* CH2CCHC adsorbed on N-precovered Ir(111) with 3.9 N atoms per nm², 1.03 nm² cell: r2SCAN+rVV10//rev-vdW-DF2 (remark: the same calculation in rev-vdW-DF2 missed its lab check on clean surfaces) ΔE_form (ref. CH4(g) and H2(g)) 4.68 eV, change in adsorption energy relative to the clean surface (positive = weaker binding) 0.85 eV